DFT results

Within HISS, Sc substituting for Zr in Zr2MoB6 (space group P6/mmm) (1 in 12) is found to have a density of states within about 0.4 eV of the Fermi energy of 0.207 states/eV per atom.

The (100) surface of Cs2IrCl4Br2 (space group I4/mmm) (11.1 Å film) was studied in HSE06, where its maximum atom-resolved spin moment equals 0.668 μ_B.

a monoclinic VTi$_{3}$C$_{2}$N$_{2}$(010) slab (space group C2/m) (7.5 Å slab) was studied in r2SCAN+D3(BJ), where its surface formation energy equals 3.58 J/m^2.

Within rVV10, a 2D sheet of monoclinic SnTaS$_{4}$ (space group C2/m) (2-layer) is found to have a density of states within about 0.2 eV of the Fermi energy of 0.411 states/eV per atom.

The neutral Br vacancy (site 1 of 4) in orthorhombic PBr$_{5}$ (space group Pbcm) (supercell size: 48 atoms) was studied in PBEsol, where its net spin magnetization integrated over the cell equals 1 μ_B and its maximum atom-resolved spin moment equals 0.187 μ_B.

rhombohedral Pt$_{6}$Y$_{2}$Si (space group R$\bar{3}$m) was studied in AM05, where its density of states within about 0.4 eV of the Fermi energy equals 0.344 states/eV per atom.

Within PBEsol, the (11-20) surface of Zn4SSe3 (space group P3m1) (9.8 Å film) is found to have an IP of 5.82 eV.

Within HSEsol, an orthorhombic Cu$_{2}$SiS$_{3}$(100) slab (space group Cmc2$_{1}$) (5.4 Å slab) is found to have an IP of 6.02 eV.

The neutral Mg vacancy in tetragonal ordered Mg$_{0.25}$Cd$_{0.25}$Zn$_{0.5}$O (space group I$\bar{4}$) (supercell size: 32 atoms) was studied in PBEsol (remark: doubtful: the moment doesn't fit the electron count, so bands are partly filled on this k-mesh), where its net spin magnetization integrated over the cell equals 1.876 μ_B and its maximum atom-resolved spin moment equals 0.316 μ_B.

Within PET-OMat-S (machine-learned potential), the (010) surface of Ag2CuZn3 (space group Cmmm) (12.6 Å film) is found to have a surface formation energy of 0.92 J/m^2.

Within HSE06, a S-on-O substitution in rhombohedral BaB$_{2}$GeO$_{6}$ (space group R$\bar{3}$) (sublattice concentration 1/24) is found to have a calculated largest gap near E$_{F}$ of 4.992 eV and a calculated HOMO-LUMO gap of 4.992 eV.

Pt2Te3 (space group C2/m) was studied in optB88-vdW, where its density of states within about 0.4 eV of the Fermi energy equals 0.324 states/eV per atom.

monoclinic Ba$_{4}$N$_{4}$ClF (space group C2) was studied in r²SCAN, where its F–neighbour distance averaged over the 6 closest atoms equals 3.149 Å and its Cl–neighbour distance averaged over the 6 closest atoms equals 3.208 Å.

Cl substituting for Se (site 2 of 3) in ZrPt2S3Se3 (space group P3m1) (1 in 12) was studied in r2SCAN+rVV10, where its substitutional energy equals 0.58 eV.

Within HSE06+D3(BJ), triclinic ordered Hf$_{0.5}$Zr$_{0.5}$S$_{1.25}$Te$_{0.75}$ (space group P1) is found to have a density of states within about 0.4 eV of the Fermi energy of 0.110 states/eV per atom.

a monoclinic Al$_{2}$La$_{8}$Ge(100) slab (space group C2/m) (8.8 Å slab) was studied in rev-vdW-DF2, where its density of states within about 0.2 eV of the Fermi energy equals 1.399 states/eV per atom.

Within r²SCAN, a hexagonal PdSrAs(11$\bar{2}$0) slab (space group P6$_{3}$/mmc) (6.4 Å slab) is found to have a density of states within about 0.2 eV of the Fermi energy of 1.081 states/eV per atom.

an orthorhombic ScSbTe$_{3}$(010) slab (space group Pnma) (6.3 Å slab) was studied in r²SCAN, where its surface formation energy equals 0.52 J/m^2.

Within HSE06, Se substituting for S in La2BiS (space group R-3m) (14.3% Se) is found to have a density of states within about 0.4 eV of the Fermi energy of 0.371 states/eV per atom.

Within DD-r2SCANH, the neutral Mg vacancy in orthorhombic MoMgO$_{4}$ (space group Cmcm) (supercell size: 36 atoms) is found to have a calculated HOMO-LUMO gap of 3.826 eV, a net spin magnetization integrated over the cell of 2 μ_B and a maximum atom-resolved spin moment of 0.661 μ_B.

monoclinic Cu$_{2}$LiNa$_{2}$FrP$_{2}$ (space group C2/m) was studied in PET-MAD-S 1.6 (machine-learned potential), where its modulus of rigidity (Hill average) equals 15.54 GPa, its E$_{Hill}$ equals 38.86 GPa, its ω$_{max}$(Γ) of the simulation cell equals 504.7 1/cm, its Hill-averaged Poisson ratio equals 0.250, its longitudinal wave speed c$_{L}$ in a polycrystal equals 3.467 km s⁻¹ and its speed of sound (shear waves, polycrystal) equals 2.002 km s⁻¹.

Cs4Sn3PbBr12 (space group I4/m) was studied in MACE-MPA-0 (machine-learned potential), where its bulk modulus equals 17 GPa.

The neutral In vacancy in tetragonal InSc$_{2}$S$_{4}$ (space group I4$_{1}$/amd) (28-atom cell, chemical potentials of the pure elements) was studied in r2SCAN+D3(BJ)-ATM, where its E$_{f}$ equals -0.61 eV.

Within PBEsol, a cubic InNiLi$_{2}$(110) slab (space group F$\bar{4}$3m) (6.5 Å slab) is found to have a WF of 3.74 eV.